trigonal Pb3P2Se6 [P-3] was studied in HSE06 hybrid DFT, where its calculated band gap equals 1.30 eV.
Within HSE06 hybrid DFT, orthorhombic La-Rh-In-Ga compound La3Rh2InGa2 [Amm2] is found to have a volume of 24.2 Å³/atom.
Within HSE06 hybrid DFT, monoclinic yttrium scandium oxide YScO4 [Cm] (-0.5% biaxial strain in the (001) plane) is found to have a calculated band gap of 5.45 eV.
Within HSE06+D3(BJ), triclinic C9H5N [P-1] (at 1.5 GPa) is found to have a calculated band gap of 3.83 eV.
Within LAK, Sn3Si4Ge7 [R3m] (R3m order with 14% unlike pairs) is found to have a volume of 25.6 Å³/atom.
cubic cesium lead mercury chloride Cs2PbHgCl6 [Fm-3m] (-2.4% uniaxial strain along [111]) was studied in HSE06 hybrid DFT, where its volume equals 33.3 Å³/atom.
tetragonal hafnium tantalum germanide HfTaGe [P4/nmm] (at 5 GPa) was studied in r2SCAN meta-GGA, where its lattice constant a equals 3.793 Å, its lattice constant c equals 7.379 Å, its density equals 13.52 g/cm³, its mean distance to the nearest neighbour equals 2.717 Å, its shortest distance from Ge to its first shell of neighbours equals 2.731 Å and its longest distance from Ge to its first shell of neighbours equals 2.775 Å.
Within r2SCAN meta-GGA, orthorhombic Ta-Nb-W-Ru compound Ta3NbW2Ru2 [Pmm2] is found to have an energy of formation of -0.30 eV/atom.